DFT results

Ba$_{2}$AtBrF$_{2}$ (P4mm)
functional: r2SCAN+rVV10
Ba–F nearest-neighbor distance: 2.63 Å
Ba–Br nearest-neighbor distance: 3.40 Å
Ba–At nearest-neighbor distance: 3.64 Å

PdCuAu$_{4}$ (C2/m)
functional: r²SCAN
Cu–Au nearest-neighbor distance: 2.74 Å
Pd–Au nearest-neighbor distance: 2.74 Å

EuIr2GeSi (I4mm)
functional: r²SCAN
Ir–Si nearest-neighbor distance: 2.37 Å
Ir–Ge nearest-neighbor distance: 2.48 Å
Eu–Ge nearest-neighbor distance: 3.18 Å

TiTaSbO$_{6}$ (P$\bar{3}$1c)
functional: r²SCAN
Ti–O nearest-neighbor distance: 1.96 Å
Ta–O nearest-neighbor distance: 1.99 Å
Sb–O nearest-neighbor distance: 2.31 Å

Ag$_{5}$CuCl$_{8}$ (I$\bar{4}$)
functional: r2SCAN+U+rVV10
Cu–Cl nearest-neighbor distance: 2.29 Å
Ag–Cl nearest-neighbor distance: 2.58 Å

RbAlMo2O8 (P-3m1)
functional: r²SCAN
Mo–O nearest-neighbor distance: 1.72 Å
Al–O nearest-neighbor distance: 1.89 Å
Rb–O nearest-neighbor distance: 3.03 Å

LiTbGe (P-62m)
functional: r²SCAN
Li–Ge nearest-neighbor distance: 2.69 Å
Tb–Ge nearest-neighbor distance: 2.99 Å

Hf$_{2}$FeGe$_{2}$ (C2/m)
functional: r²SCAN
Fe–Ge nearest-neighbor distance: 2.32 Å
Hf–Ge nearest-neighbor distance: 2.72 Å

Li7SbAs4 (C2/c)
functional: r²SCAN
Sb–As nearest-neighbor distance: 2.59 Å
Li–As nearest-neighbor distance: 2.61 Å

YScGa$_{6}$ (P4/mmm)
functional: r²SCAN
first-neighbor distance r(Ga–Ga): 2.88 Å
Sc–Ga nearest-neighbor distance: 2.88 Å
Y–Ga nearest-neighbor distance: 2.95 Å

NiPdAuIn (Pmmm)
functional: r²SCAN
Ni–Au nearest-neighbor distance: 2.76 Å
Pd–In nearest-neighbor distance: 2.76 Å

GaHf$_{4}$S$_{8}$ (R$\bar{3}$m)
functional: r²SCAN
Hf–S nearest-neighbor distance: 2.54 Å
Ga–S nearest-neighbor distance: 2.91 Å

MnPaGe$_{2}$O$_{8}$ (I$\bar{4}$m2)
functional: r2SCAN+U
Ge–O nearest-neighbor distance: 1.73 Å
Mn–O nearest-neighbor distance: 2.08 Å
Pa–O nearest-neighbor distance: 2.13 Å

Cr$_{2}$NiRh$_{5}$ (I4/mmm)
functional: r²SCAN
Cr–Rh nearest-neighbor distance: 2.65 Å
Ni–Rh nearest-neighbor distance: 2.65 Å
first-neighbor distance r(Rh–Rh): 2.65 Å

NiFeSe$_{4}$ (P2$_{1}$/c)
functional: r²SCAN
Fe–Se nearest-neighbor distance: 2.40 Å
Ni–Se nearest-neighbor distance: 2.49 Å

Mn2FeRu (F-43m)
functional: r²SCAN
Mn–Fe nearest-neighbor distance: 2.61 Å
first-neighbor distance r(Mn–Mn): 2.61 Å
Mn–Ru nearest-neighbor distance: 2.61 Å

TaPd6Cu3 (P21/m)
functional: r²SCAN
Pd–Cu nearest-neighbor distance: 2.53 Å
Ta–Pd nearest-neighbor distance: 2.59 Å

Ti2Ir3In2 (R-3m)
functional: r²SCAN
Ti–Ir nearest-neighbor distance: 2.58 Å
Ir–In nearest-neighbor distance: 2.83 Å

Hf$_{2}$NbRu$_{3}$ (P4/mmm)
functional: r²SCAN
Nb–Ru nearest-neighbor distance: 2.76 Å
Hf–Ru nearest-neighbor distance: 2.78 Å

YSeS (P21/c)
functional: r²SCAN
first-neighbor distance r(Se–Se): 2.49 Å
Y–S nearest-neighbor distance: 2.77 Å

SrAgAu (Pnma)
functional: r²SCAN
Ag–Au nearest-neighbor distance: 2.80 Å
Sr–Au nearest-neighbor distance: 3.26 Å

C$_{18}$H$_{12}$N$_{2}$S$_{2}$ (C2)
functional: r2SCAN+rVV10
C–H nearest-neighbor distance: 1.08 Å
C–N nearest-neighbor distance: 1.32 Å
first-neighbor distance r(C–C): 1.39 Å
N–S nearest-neighbor distance: 1.64 Å

C18H14N4O6Zn (P-1)
functional: r2SCAN+rVV10
O–H nearest-neighbor distance: 0.99 Å
C–H nearest-neighbor distance: 1.08 Å
C–O nearest-neighbor distance: 1.26 Å
O–N nearest-neighbor distance: 1.27 Å
C–N nearest-neighbor distance: 1.32 Å
first-neighbor distance r(C–C): 1.37 Å

C$_{8}$H$_{4}$F$_{4}$N$_{2}$O (P$\bar{1}$)
functional: r2SCAN+rVV10
H–N nearest-neighbor distance: 1.04 Å
C–H nearest-neighbor distance: 1.09 Å
C–O nearest-neighbor distance: 1.24 Å
C–F nearest-neighbor distance: 1.33 Å
C–N nearest-neighbor distance: 1.37 Å